Simulation summary

formula & system & theory & remark & result \\
\hline
reaction AlH2(acac)* → AlH(acac)* + H* on Al/Cu-terminated θ-CuAl2(101) & acac: acetylacetonate & harmonic transition-state theory on RPBE//rev-vdW-DF2 & the surface itself rearranges & decadic logarithm of the forward rate coefficient in s⁻¹ at 200 °C 11.9; decadic logarithm of the forward rate coefficient in s⁻¹ at 300 °C 12.1; decadic logarithm of the forward rate coefficient in s⁻¹ at 400 °C 12.2; log₁₀(k_−1/s⁻¹), reverse step, per site with θ = 1 for each reacting adsorbate, T = 300 °C 9.0; log10 of the probability of reaction per surface impingement from the gas at 300 °C -8.6 \\
CH$_{3}$OH* → CH$_{3}$O* + H* on Mo(321) already carrying 7.2 × 10¹⁴ Cl adatoms/cm² & periodic surface cell of 1.11 square nanometres & harmonic transition-state theory on optB88-vdW//rev-vdW-DF2 & the same calculation in rev-vdW-DF2 missed its lab check on clean surfaces' barriers & decadic logarithm of the forward rate coefficient in s⁻¹ at 200 °C 11.3; decadic logarithm of the forward rate coefficient in s⁻¹ at 300 °C 11.6; decadic logarithm of the forward rate coefficient in s⁻¹ at 400 °C 11.9; log₁₀(k_−1/s⁻¹), reverse step, per site with θ = 1 for each reacting adsorbate, T = 300 °C 0.9 \\
reaction NiCl$_{2}$* → NiCl* + Cl* on Al/Ni-terminated NiAl(110) precovered with 7.5 Cl per nm² & periodic surface cell of 0.94 square nanometres & harmonic transition-state theory on rev-vdW-DF2 & this method missed its lab check on clean surfaces' barriers; an adsorbed state may be short-lived; the saddle has no imaginary mode on a rigid slab; the layer rearranges into a higher form than its reference, and a lower one may exist & decadic logarithm of the forward rate coefficient in s⁻¹ at 200 °C 9.6; decadic logarithm of the forward rate coefficient in s⁻¹ at 300 °C 10.2; decadic logarithm of the forward rate coefficient in s⁻¹ at 400 °C 10.6 \\
the reaction SiH4* → SiH3* + H* on Si-terminated tetragonal MoSi2(112) precovered with 9.7 CO per nm² & 1.24 nm² cell & harmonic transition-state theory on rev-vdW-DF2 & this method missed its lab check on clean surfaces' barriers; the surface itself rearranges; an adsorbed state may be short-lived; the layer has a lower arrangement that the search missed; may include a further rebuilding of the surface & decadic logarithm of the forward rate coefficient in s⁻¹ at 200 °C -20.4; decadic logarithm of the forward rate coefficient in s⁻¹ at 300 °C -14.8; decadic logarithm of the forward rate coefficient in s⁻¹ at 400 °C -10.9 \\
the reaction HMe-amd* → Me-amd* + H* on Ni/Si-terminated NiSi(010) (axes b < a < c) & HMe-amd: N,N'-dimethylacetamidine, Me-amd: N,N'-dimethylacetamidinate & harmonic transition-state theory on r2SCAN+rVV10//rev-vdW-DF2 & the same calculation in rev-vdW-DF2 missed its lab check on barriers & decadic logarithm of the forward rate coefficient in s⁻¹ at 200 °C 5.0; decadic logarithm of the forward rate coefficient in s⁻¹ at 300 °C 6.5; decadic logarithm of the forward rate coefficient in s⁻¹ at 400 °C 7.6; log₁₀(k_−1/s⁻¹), reverse step, per site with θ = 1 for each reacting adsorbate, T = 300 °C -0.3; log10 of the probability of reaction per surface impingement from the gas at 300 °C 0.0 \\
reaction Cu(cyclo[CH2CH2CHCHCH2CHCHCH])* → Cu* + cyclo[CH2CH2CHCHCH2CHCHCH]* on Al/Cu-terminated η2-CuAl(001) (axes b < c < a) & - & harmonic transition-state theory on rev-vdW-DF2 & this method missed its lab check on barriers; the saddle has no imaginary mode on a rigid slab & decadic logarithm of the forward rate coefficient in s⁻¹ at 200 °C 9.1; decadic logarithm of the forward rate coefficient in s⁻¹ at 300 °C 9.5; decadic logarithm of the forward rate coefficient in s⁻¹ at 400 °C 9.7; log₁₀(k_−1/s⁻¹), reverse step, per site with θ = 1 for each reacting adsorbate, T = 300 °C 9.7 \\
H$_{2}$O* → OH* + H* on Ir(111) already carrying 7.8 × 10¹⁴ CO/cm² & periodic surface cell of 1.03 square nanometres & harmonic transition-state theory on optB88-vdW//rev-vdW-DF2 & the same calculation in rev-vdW-DF2 missed its lab check on clean surfaces' barriers; the layer rearranges into a higher form than its reference, and a lower one may exist & decadic logarithm of the forward rate coefficient in s⁻¹ at 200 °C 4.2; decadic logarithm of the forward rate coefficient in s⁻¹ at 300 °C 5.6; decadic logarithm of the forward rate coefficient in s⁻¹ at 400 °C 6.5; log₁₀(k_−1/s⁻¹), reverse step, per site with θ = 1 for each reacting adsorbate, T = 300 °C 8.6; log₁₀ of the reaction probability per gas-surface collision at 300 °C, without blocking by the layer -7.7 \\
reaction Rh(MeCp)(chd)* → Rh(MeCp)* + chd* on Rh(111) precovered with 7.6 CO per nm² & 1.57 nm² cell, chd: 1,3-cyclohexadiene & harmonic transition-state theory on r2SCAN+rVV10//rev-vdW-DF2 & the same calculation in rev-vdW-DF2 missed its lab check on clean surfaces' barriers; the barrier may be too high, as the path starts above the reactants' lowest state; the slab's lower magnetic state isn't used; may be too fast, as any rise to the separated fragments isn't counted & decadic logarithm of the forward rate coefficient in s⁻¹ at 200 °C -0.6; decadic logarithm of the forward rate coefficient in s⁻¹ at 300 °C 1.6; decadic logarithm of the forward rate coefficient in s⁻¹ at 400 °C 3.2 \\
reaction C6H6* → cyclo[CCHCHCHCHCH]* + H* on Si-terminated tetragonal WSi2(112) precovered with 14.5 Si per nm² & periodic surface cell of 1.24 square nanometres & harmonic transition-state theory on optB88-vdW//rev-vdW-DF2 & the same calculation in rev-vdW-DF2 missed its lab check on clean surfaces' barriers; the layer rearranges into a lower form than its reference; an adsorbed state may be short-lived; the search may have missed a lower arrangement of the layer & decadic logarithm of the forward rate coefficient in s⁻¹ at 200 °C 2.9; decadic logarithm of the forward rate coefficient in s⁻¹ at 300 °C 4.8; decadic logarithm of the forward rate coefficient in s⁻¹ at 400 °C 6.1 \\
EtCp loss from adsorbed Al(N(CH$_{3}$)$_{2}$)(EtCp) to give Al(N(CH$_{3}$)$_{2}$)* + EtCp* on Al/Ir-terminated IrAl(110) & - & harmonic transition-state theory on rev-vdW-DF2 & this method missed its lab check on barriers; an adsorbate's ring lies on the surface, and has nearly left its metal & decadic logarithm of the forward rate coefficient in s⁻¹ at 200 °C 9.1; decadic logarithm of the forward rate coefficient in s⁻¹ at 300 °C 9.9; decadic logarithm of the forward rate coefficient in s⁻¹ at 400 °C 10.4 \\
elementary step SiCl$_{2}$* → SiCl* + Cl* on the Si termination of Mo$_{3}$Si(110) at 14.8 nm⁻² F precoverage & periodic surface cell of 1.35 square nanometres & harmonic transition-state theory on r2SCAN+rVV10//rev-vdW-DF2 & the same calculation in rev-vdW-DF2 missed its lab check on clean surfaces' barriers; the surface itself rearranges; the layer rearranges into a lower form than its reference; the layer has a lower arrangement that the search missed; the barrier may be too high, as the path starts above the reactants' lowest state; counts from the reactant's rearranged layer; the top may be too high, as its layer is in a higher form than the reactant's; may include a further rebuilding of the surface; only an estimate, as no saddle converged & decadic logarithm of the forward rate coefficient in s⁻¹ at 200 °C 0.1; decadic logarithm of the forward rate coefficient in s⁻¹ at 300 °C 2.1; decadic logarithm of the forward rate coefficient in s⁻¹ at 400 °C 3.5 \\
reaction Al(CH$_{3}$)$_{3}$F* + ZrF$_{3}$* → Al(CH$_{3}$)$_{2}$F* + Zr(CH$_{3}$)F$_{3}$* on D0₂₃-structured ZrAl$_{3}$(110) with Al termination & - & harmonic transition-state theory on r2SCAN+rVV10//rev-vdW-DF2 & the same calculation in rev-vdW-DF2 missed its lab check on barriers; the saddle is only one stage's, and another may be higher; DFT didn't follow the whole path & log10 of the forward rate constant in site⁻¹ s⁻¹ at 200 °C and unit coverages 8.7; log10 of the forward rate constant in site⁻¹ s⁻¹ at 300 °C and unit coverages 9.5; log10 of the forward rate constant in site⁻¹ s⁻¹ at 400 °C and unit coverages 10.0; log₁₀(k_−1/s⁻¹), reverse step, per site with θ = 1 for each reacting adsorbate, T = 300 °C 0.4 \\